First-principles data

Q: What does DFT (r2SCAN) give for As_Ge (next to 1 Si and 3 Sn) in SnGe4Si in P3m1 (1 in 16) (remark: doubtful)?
A: The substitution energy is 0.0 eV.

Task: estimate the HSE06@PBE result for BiAl3O6 in C2.
Answer: computed band gap 4.9 eV